First-principles data

crystal & space group & case & functional & result \\
\hline
Mg2Al & Cmcm & - & DFT-PBEsol & shear modulus (Hill average) 15.76 GPa; Young's modulus (Hill average) 42.62 GPa; energy relative to the C2/c structure 1.30 meV/atom; Poisson's ratio (Hill average) 0.352; longitudinal speed of sound in a polycrystal 5.764 km/s; transverse speed of sound in a polycrystal 2.751 km/s \\
Ag4CuAuTa2Te8 & I-4m2, no. 119 & - & PBE0 & calculated band gap 2.53 eV \\
Lu2Cu2SrPbTe6 & Amm2, no. 38 & - & r2SCAN+rVV10 & hole mass (harmonic mean over directions) 0.664 m_e \\
β-trigermanium tetranitride & - & +1.2% [1-100]/[11-20] shear strain & DD-r2SCANH & calculated band gap 4.38 eV \\